Calculated properties

Crystal; Space group; Case; Theory; Remark; Result
(2 1 0)-oriented Be3P4Zn3 surface; P-43m; -; DFT (r2SCAN); perhaps lowered by a distortion; surface energy per unit area 0.06 J m⁻²
Co7H; R-3m; -; DFT (r2SCAN); -; volume per atom 9.8 A^3/atom
(1 0 1)-oriented B12C2Tm surface; Imma; -; DFT (r2SCAN); -; electron work function 4.17 eV
ordered Mg0.5Zn0.5TcO3; R3; -; DFT (r2SCAN); -; formation energy per atom -1.90 eV per atom
SiTeO5; P21/c; -; r²SCAN+rVV10; -; magnetic moment per atom 0.00 μB per atom
NSc3Zr; P2_1/m; -; DFT (r2SCAN); -; formation energy per atom -0.79 eV per atom
CrMo2O6; P2_1/c; -; r²SCAN+U; -; "rigidity modulus 96 GPa; Young modulus 251 GPa"
Ti2CuSn; P4/mmm; -; DFT (r2SCAN); -; "largest site-resolved magnetic moment 0.94 μB; J_s 0.00 T; abs(P(E_F)) 0.00 %; E(lowest non-FM order) − E(FM) -25 meV per magnetic atom"
CoCu2GeAs3; P2/c; -; r²SCAN+rVV10; -; "mass density 6.98 g/cm^3; energy above the lowest-energy combination of other phases 241 meV atom⁻¹; cohesive energy of the solid 3.72 eV per atom; electronic DOS g(E_F) 0.35 per eV per atom"
Cu2Hg2Se5Sn; C2; -; DFT (r2SCAN); -; formation energy per atom -0.31 eV per atom
AlFe4Si3Y2; Amm2; double counting: fixed, bands: pbesol, kelvin: 600; PBEsol+DMFT at 600 K with a fixed double counting, paramagnetic; -; "paramagnetic DMFT band gap 0.0 eV; DMFT mass enhancement 1/Z 2.92; DMFT electronic specific heat coefficient per formula unit 100.0 mJ/(mol K²); max. long-lived local moment m_z (DMFT, PM phase) 1.39 μB; largest DMFT instantaneous local moment m_inst along the spin quantisation axis 2.13 μB"
PdSi2P3; Imm2; (010) surface; DFT (r2SCAN); -; surface energy per unit area 0.84 J m⁻²
BaOZn; I4/mmm; -; DFT (r2SCAN); -; magnetic moment per atom 0.00 μB per atom
MnCo2CuInSi; Pmmn; -; DFT (r2SCAN); -; theoretical bandgap 0.00 eV
Lu2BeO4; Fddd; -; DFT (r2SCAN); -; bulk modulus K 171 GPa
K2LiSb3O9; C2/c; -; DFT (r2SCAN); -; "mass density 4.65 g/cm^3; energy above the lowest-energy combination of other phases 62 meV atom⁻¹; cohesive energy of the solid 4.15 eV per atom"
BiF6Mn; P2_1/m; -; r²SCAN+U+rVV10; -; "mass density 6.04 g/cm^3; energy above the lowest-energy combination of other phases 33 meV atom⁻¹"
Ti2CrSn4; Ama2; -; DFT (r2SCAN); -; volume per atom 20.8 A^3/atom
Ge3Mg2O8; C2/m; -; DFT (r2SCAN); -; "mass density 4.88 g/cm^3; energy above the lowest-energy combination of other phases 37 meV atom⁻¹; cohesive energy of the solid 5.10 eV per atom"
PtO2(NO2)(NO3); P42; -; r²SCAN+rVV10; -; volume per atom 13.1 A^3/atom
CdK2P2Rb4Te; R-3m; -; HSE06 under pressure (with r²SCAN's cells and pressures); -; HSE06 minimum direct gap deformation potential dE_g^dir/d ln V -2.77 eV
AgF3Ge; P2_1/c; -; DFT (r2SCAN); -; magnetic moment per atom 0.00 μB per atom
GaSbSe5Sn; P-1; -; r²SCAN+rVV10; -; "mass density 5.47 g/cm^3; energy above the lowest-energy combination of other phases 10 meV atom⁻¹; cohesive energy of the solid 3.31 eV per atom"
Mo2O8Re; C2/m; -; r²SCAN+U; -; bulk modulus K 41 GPa